DFT results

AlGa3Hg2Se4 (space group Cm, monoclinic) by evGW@r²SCAN (remark: doubtful: the cells may differ in a second way, such as a distortion that only some of them made, so their differences needn't come from the stated change) -> theoretical band gap 2.19 eV
β-zirconium nitride bromide by DD-r²SCANH+SOC -> theoretical band gap 2.81 eV
Sc3Pt2Zn (space group P4/mmm) by HSE06 -> theoretical band gap 0.00 eV
tin selenide (space group P63mc, hexagonal) by HSE06 -> theoretical band gap 0.29 eV; vs measured: SnSe (B29, Pnma): band gap = 0.88 eV